Simulation summary

a-InGaZnO4 model prepared by cooling at 270 K/ps, In atom (bonded to 5 O; 3.29 Å from the defect) at interstitial H (charge +1; as a hydroxyl; nearest metals Zn at 2.6 Å, Ga at 2.7 Å, In at 2.7 Å, Zn at 2.7 Å and Zn at 2.8 Å) by LAK on r²SCAN geometries (remark: such values missed their lab check, which had only other elements; a learned potential made the glass) => indium-115 quadrupolar coupling C_Q -174 MHz